MgCuSi (space group C2/m, monoclinic) was studied in r2SCAN, where its bare conduction-electron plasma energy Ep equals 5.68 eV, its lowest unscreened intraband plasma energy over electric-field directions equals 5.00 eV, its first (lowest) plasmon energy equals 15.94 eV, its total solar absorptance of an opaque surface equals 41 %, its daylight transmission at 10 nm thickness equals 22 % and its spectral extent of optical hyperbolicity equals 0.00 eV. La3ZnSn (space group C2/m, monoclinic) was studied in r2SCAN, where its bare conduction-electron plasma energy Ep equals 2.16 eV, its lowest unscreened intraband plasma energy over electric-field directions equals 1.89 eV, its first (lowest) plasmon energy equals 11.94 eV, its quasi-static Q_LSPR (−ε1/ε2) at 633 nm equals 0.12, its total solar absorptance of an opaque surface equals 42 % and its daylight transmission at 10 nm thickness equals 23 %. Ti4Nb2In2C (space group I4/mmm) was studied in r2SCAN, where its bare conduction-electron plasma energy Ep equals 2.80 eV, its lowest unscreened intraband plasma energy over electric-field directions equals 2.34 eV, its first (lowest) plasmon energy equals 14.91 eV, its total solar absorptance of an opaque surface equals 45 %, its daylight transmission at 10 nm thickness equals 21 % and its spectral extent of optical hyperbolicity equals 0.00 eV. LaSc2O4 (space group Cmcm, orthorhombic) was studied in r2SCAN, where its bare conduction-electron plasma energy Ep equals 2.86 eV, its lowest unscreened intraband plasma energy over electric-field directions equals 1.59 eV, its first (lowest) plasmon energy equals 1.95 eV, its interband absorption edge equals 0.48 eV, its width Δ(ħω) of the transparency band above the plasmon equals 0.38 eV and its total solar absorptance of an opaque surface equals 64 %.